* Ni2RhIr3 (C2/c): r2SCAN nickel 3d density of states at the Fermi energy per eV per nickel atom 1.18, rhodium 4d density of states at the Fermi energy per eV per rhodium atom 1.07, iridium 5d density of states at the Fermi energy per eV per iridium atom 0.92
* intermetallic CaAg9Sn2 (R-3m): r2SCAN calcium 3d density of states at the Fermi energy per eV per calcium atom 0.36, silver 4d density of states at the Fermi energy per eV per silver atom 0.043, tin 5s density of states at the Fermi energy per eV per tin atom 0.062, tin 5p density of states at the Fermi energy per eV per tin atom 0.64
* intermetallic Y2Cu2Bi (P4/mbm): r2SCAN yttrium 4d density of states at the Fermi energy per eV per yttrium atom 0.64, copper 3d density of states at the Fermi energy per eV per copper atom 0.050, bismuth 6s density of states at the Fermi energy per eV per bismuth atom 0.015, bismuth 6p density of states at the Fermi energy per eV per bismuth atom 0.093
* intermetallic Ag14AuBi (Amm2): r2SCAN silver 4d density of states at the Fermi energy per eV per silver atom 0.039, gold 5d density of states at the Fermi energy per eV per gold atom 0.081, bismuth 6s density of states at the Fermi energy per eV per bismuth atom 0.052, bismuth 6p density of states at the Fermi energy per eV per bismuth atom 0.52
* intermetallic La8CuSn2 (C2/m): r2SCAN lanthanum 5d density of states at the Fermi energy per eV per lanthanum atom 1.00, lanthanum 4f density of states at the Fermi energy per eV per lanthanum atom 0.11, copper 3d density of states at the Fermi energy per eV per copper atom 0.12, tin 5s density of states at the Fermi energy per eV per tin atom 0.019, tin 5p density of states at the Fermi energy per eV per tin atom 0.20
* intermetallic Ni3Zn2Al (P4/mmm): r2SCAN nickel 3d density of states at the Fermi energy per eV per nickel atom 0.57, zinc 3d density of states at the Fermi energy per eV per zinc atom 0.010, aluminum 3p density of states at the Fermi energy per eV per aluminum atom 0.27
* BaSrZn2Bi4 (I4mm): r²SCAN+rVV10 barium 5d density of states at the Fermi energy per eV per barium atom 0.21, strontium 4d density of states at the Fermi energy per eV per strontium atom 0.16, zinc 3d density of states at the Fermi energy per eV per zinc atom 0.001, bismuth 6s density of states at the Fermi energy per eV per bismuth atom 0.005, bismuth 6p density of states at the Fermi energy per eV per bismuth atom 0.17
* intermetallic RhPdGaAl (P4mm): r2SCAN rhodium 4d density of states at the Fermi energy per eV per rhodium atom 0.48, palladium 4d density of states at the Fermi energy per eV per palladium atom 0.21, gallium 4s density of states at the Fermi energy per eV per gallium atom 0.030, gallium 4p density of states at the Fermi energy per eV per gallium atom 0.24, aluminum 3p density of states at the Fermi energy per eV per aluminum atom 0.20
* intermetallic Ba2AgZn6Al (C2/m): r2SCAN barium 5d density of states at the Fermi energy per eV per barium atom 0.84, silver 4d density of states at the Fermi energy per eV per silver atom 0.039, zinc 3d density of states at the Fermi energy per eV per zinc atom 0.007, aluminum 3p density of states at the Fermi energy per eV per aluminum atom 0.39
* intermetallic ScNi6In6 (Immm): r2SCAN scandium 3d density of states at the Fermi energy per eV per scandium atom 0.99, nickel 3d density of states at the Fermi energy per eV per nickel atom 0.58, indium 5s density of states at the Fermi energy per eV per indium atom 0.036, indium 5p density of states at the Fermi energy per eV per indium atom 0.33
* intermetallic ZrRuZn2 (Pmmn): r2SCAN zirconium 4d density of states at the Fermi energy per eV per zirconium atom 0.87, ruthenium 4d density of states at the Fermi energy per eV per ruthenium atom 0.60, zinc 3d density of states at the Fermi energy per eV per zinc atom 0.014
* Sc3SiSe2 (Immm): r2SCAN scandium 3d density of states at the Fermi energy per eV per scandium atom 0.53, silicon 3p density of states at the Fermi energy per eV per silicon atom 0.093, selenium 4p density of states at the Fermi energy per eV per selenium atom 0.051